Simulation summary

[HSE06] O in place of As or P at the interface of In0.5Ga0.5P on GaAs(001), 1.56×10¹⁴ per cm²: interface segregation energy with respect to a bulk-like site in GaAs = -0.50 eV, interface segregation energy with respect to a bulk-like site in In0.5Ga0.5P = -0.02 eV, impurity energy difference (In0.5Ga0.5P bulk minus GaAs bulk) = -0.48 eV
[r2SCAN+rVV10 with HSE06 band edges] Al3Sc(111) on NaF(001) (rock salt structure): n-type barrier height = 2.89 eV
[HSE06 + spin-orbit coupling] GaN/AlxGa1−xN (x = 0.3125) heterojunction, strained to Al0.3125Ga0.6875N (0001): electron barrier from GaN into Al0.3125Ga0.6875N = 0.341 eV, calculated band gap of GaN = 3.272 eV, calculated band gap of Al0.3125Ga0.6875N = 3.878 eV
[r2SCAN+rVV10 with dielectric-dependent hybrid r2SCAN band edges] I-42d AgGaSe2(110) covered by I-42d MgGeAs2(110) (remark: not checked against measurements): hole barrier from MgGeAs2 into AgGaSe2 = 0.39 eV, electron barrier from AgGaSe2 into MgGeAs2 = 0.47 eV